{"formula": "wurtzite GaN", "case": "Er incorporated on the Ga sublattice (Er_Ga)", "xc": "r2SCAN meta-GGA", "Bader charge of the Er atom in charge state 0 [e]": 1.91}
{"formula": "3C-silicon carbide", "case": "erbium on the carbon site", "xc": "r2SCAN meta-GGA", "remark": "this charge state isn't settled", "Bader charge of the Er atom in charge state +1 [e]": 1.34}